Fr2CrCl5·4H2O (C2/c)
functional: r²SCAN+U
minimum O–H interatomic distance: 0.98 Å
minimum Cr–O interatomic distance: 2.00 Å
minimum H–Cl interatomic distance: 2.06 Å
minimum Cr–Cl interatomic distance: 2.31 Å
minimum Fr–Cl interatomic distance: 3.57 Å

Zr3ZnC (Cmcm)
functional: r2SCAN
minimum Zr–C interatomic distance: 2.29 Å
minimum Zr–Zn interatomic distance: 2.83 Å

V4C3S (P63/mmc)
functional: r2SCAN
minimum V–C interatomic distance: 2.03 Å
minimum V–S interatomic distance: 2.44 Å

BaYS2 (R-3m)
functional: r²SCAN+rVV10
minimum Y–S interatomic distance: 2.79 Å
minimum Ba–S interatomic distance: 3.13 Å

Sr$_{3}$Ta$_{2}$O$_{7}$ (I4/mmm)
functional: r2SCAN
minimum Ta–O interatomic distance: 2.01 Å
minimum Sr–O interatomic distance: 2.42 Å

C$_{8}$H$_{17}$N$_{3}$O$_{4}$ (P2$_{1}$)
functional: r²SCAN+rVV10
minimum H–O interatomic distance: 1.00 Å
minimum H–N interatomic distance: 1.02 Å
minimum C–H interatomic distance: 1.09 Å
minimum C–O interatomic distance: 1.23 Å

Ca$_{2}$MgAu$_{4}$Zn$_{3}$ (P$\bar{4}$m2)
functional: r2SCAN
minimum Au–Zn interatomic distance: 2.51 Å
minimum Mg–Au interatomic distance: 2.68 Å
minimum Ca–Zn interatomic distance: 3.26 Å

C$_{10}$H$_{12}$S$_{4}$ (P$\bar{1}$)
functional: r²SCAN+rVV10
minimum C–H interatomic distance: 1.09 Å
nearest-neighbour C–C distance: 1.34 Å
minimum C–S interatomic distance: 1.75 Å

C$_{5}$H$_{16}$ClN$_{2}$O$_{4}$PPd (P$\bar{1}$)
functional: r²SCAN+rVV10
minimum H–O interatomic distance: 0.97 Å
minimum N–H interatomic distance: 1.02 Å
minimum H–C interatomic distance: 1.09 Å
minimum N–C interatomic distance: 1.48 Å
minimum P–O interatomic distance: 1.50 Å
minimum N–Pd interatomic distance: 2.00 Å

Mg$_{2}$ZrGa (P4/mmm)
functional: r2SCAN
nearest-neighbour Mg–Mg distance: 2.95 Å
minimum Zr–Ga interatomic distance: 2.95 Å

VNiAu (I4mm)
functional: r2SCAN
minimum V–Ni interatomic distance: 2.53 Å
minimum V–Au interatomic distance: 2.65 Å

FrTlTe$_{2}$ (I4/mcm)
functional: r²SCAN+rVV10
minimum Tl–Te interatomic distance: 2.90 Å
nearest-neighbour Fr–Fr distance: 3.86 Å

Tl$_{2}$Mn$_{3}$Cl$_{8}$ (C2/m)
functional: r²SCAN+U+rVV10
minimum Mn–Cl interatomic distance: 2.50 Å
minimum Tl–Cl interatomic distance: 3.08 Å

ScNi$_{4}$Zn$_{2}$ (I4/mmm)
functional: r2SCAN
nearest-neighbour Ni–Ni distance: 2.37 Å
nearest-neighbour Zn–Zn distance: 2.42 Å
minimum Sc–Ni interatomic distance: 2.61 Å

SrCdCl$_{4}$ (I4$_{1}$/a)
functional: r²SCAN+rVV10
minimum Cd–Cl interatomic distance: 2.49 Å
minimum Sr–Cl interatomic distance: 2.96 Å

CsNpTe$_{2}$ (R$\bar{3}$m)
functional: r²SCAN+rVV10
minimum Np–Te interatomic distance: 3.18 Å
minimum Cs–Te interatomic distance: 3.80 Å

YRhPdIn (F$\bar{4}$3m)
functional: r2SCAN
minimum Rh–In interatomic distance: 2.89 Å
minimum Y–Pd interatomic distance: 2.89 Å
minimum Y–Rh interatomic distance: 2.89 Å

Pd$_{3}$PtSi$_{2}$ (Pmc2$_{1}$)
functional: r2SCAN
minimum Pd–Si interatomic distance: 2.33 Å
minimum Pt–Si interatomic distance: 2.45 Å

AgInNpS4 (Imma)
functional: r2SCAN
minimum Ag–S interatomic distance: 2.56 Å
minimum In–S interatomic distance: 2.62 Å
minimum Np–S interatomic distance: 2.70 Å

SrNi$_{2}$P (R$\bar{3}$m)
functional: r2SCAN
minimum Ni–P interatomic distance: 2.30 Å
minimum Sr–Ni interatomic distance: 2.99 Å

LaRuH$_{5}$ (Immm)
functional: r2SCAN
minimum Ru–H interatomic distance: 1.69 Å
minimum La–H interatomic distance: 2.56 Å

rhombohedral LiNbO$_{3}$ (R3c)
functional: r2SCAN
minimum Nb–O interatomic distance: 1.88 Å
minimum Li–O interatomic distance: 2.05 Å

Na$_{2}$LiAlAs$_{2}$ (Ibam)
functional: r2SCAN
minimum Al–As interatomic distance: 2.50 Å
minimum Li–As interatomic distance: 2.64 Å
minimum Na–As interatomic distance: 3.00 Å

MnAu$_{4}$ (Immm)
functional: r2SCAN
nearest-neighbour Au–Au distance: 2.77 Å
minimum Mn–Au interatomic distance: 2.80 Å

La$_{2}$MnCo$_{2}$ (Immm)
functional: r2SCAN
minimum Mn–Co interatomic distance: 2.50 Å
minimum La–Co interatomic distance: 3.00 Å

BaTeS$_{3}$ (Pna2$_{1}$)
functional: r²SCAN+rVV10
minimum Te–S interatomic distance: 2.37 Å
minimum Ba–S interatomic distance: 3.19 Å

NiRh2Ir (P4mm)
functional: r2SCAN
minimum Ni–Ir interatomic distance: 2.57 Å
minimum Ni–Rh interatomic distance: 2.57 Å
minimum Rh–Ir interatomic distance: 2.68 Å

Tl$_{2}$AgCu$_{2}$F$_{7}$ (I4/mmm)
functional: r2SCAN
minimum Cu–F interatomic distance: 1.90 Å
minimum Ag–F interatomic distance: 2.75 Å
minimum Tl–F interatomic distance: 2.86 Å

Sr$_{2}$PdAuP$_{2}$ (P$\bar{6}$m2)
functional: r2SCAN
minimum Au–P interatomic distance: 2.44 Å
minimum Pd–P interatomic distance: 2.44 Å
minimum Sr–Pd interatomic distance: 3.23 Å

ScRh$_{6}$Sb$_{4}$ (P$\bar{6}$m2)
functional: r2SCAN
minimum Rh–Sb interatomic distance: 2.53 Å
minimum Sc–Sb interatomic distance: 3.15 Å

C$_{4}$H$_{9}$CuNO$_{3}$ (P2$_{1}$/c)
functional: r²SCAN+rVV10
minimum N–H interatomic distance: 1.02 Å
minimum H–C interatomic distance: 1.09 Å
minimum C–O interatomic distance: 1.24 Å
minimum Cu–O interatomic distance: 1.94 Å

MgIr$_{3}$B$_{2}$ (P6/mmm)
functional: r2SCAN
minimum Ir–B interatomic distance: 2.16 Å
nearest-neighbour Mg–Mg distance: 2.89 Å